Simulation summary

Experiment gives MnF2 (P42/mnm) an ordered moment of 5 μB (rutile, for Mn). At the OFR2 level, rutile-type MnF2 shows a spin moment of Mn of 4.13 μB. As measured, Y2O3 (Ia-3) has a bulk modulus of 145 GPa. According to BEEF-vdW, cubic Y2O3 [Ia-3] has a bulk modulus of 134 GPa. At the rev-vdW-DF2 level, spinel Ni3S4 shows a magnetic moment of 0.0 μB per atom. As measured, Na2O (Fm-3m) has a = 5.56 Å (fcc, 298 K). According to HSEsol, Na2O [Fm-3m] has a lattice constant a of 5.459 Å. At the LDA level, ZnMoO4 [P-1] shows a lattice constant a of 6.934 Å, a lattice constant b of 8.140 Å, a lattice constant c of 9.619 Å, a cell angle α of 95.53 degrees, a cell angle β of 108.01 degrees and a cell angle γ of 102.25 degrees. According to revTPSS, Re2C [P63/mmc] has a formation energy of -0.1 eV per atom. According to RPBE, cubic ScCo2 [Fd-3m] has a spin moment of Sc of 0.29 μB and a spin moment of Co of 1.24 μB. According to HSE06+D3, SrIn2As2 [P63/mmc] has a computed least direct gap of 0.47 eV.